Calculated properties

An ordered monolayer of the phosphonic acid C6H6F9O3P (R-PO(OH)2 → RPO3H* + H*, R = 1H,1H,2H,2H-perfluorohexyl, H* on a surface anion) on bare monoclinic ZrO2(-111) (2.25 molecules per nm², 1 per cell) was studied in rev-vdW-DF2 (remark: this kind of calculation missed its lab check; such tilts were far too large; protons moved, so the layer isn't quite the equation's product), where its tilt of the tails from the surface normal equals 62 degrees.